DFT results

Compound	System	Theory	Remark	O K-edge XANES peak height (absolute cross section, peak 1 of 4) [Mb]	O K-edge absorption cross section at the 2nd of 4 peaks [Mb]	O K-edge XAS peak height (absolute cross section, 3rd of 4 peaks) [Mb]	O K-edge XAS peak cross-section (peak 4 of 4) [Mb]
amorphous InGaZnO4	O atom (neighbours Ga at 1.91 Å (which has 5 O), In at 2.16 Å (5 O), In at 2.17 Å (5 O), In at 2.22 Å (6 O)), defect-free, melt-quenched sample 4, broadened by 1 eV, energy scale aligned to the experimental peak of ZnO	r²SCAN with half a core hole	not checked against measurements; a learned potential made the glass	1.16	1.02	0.64	0.46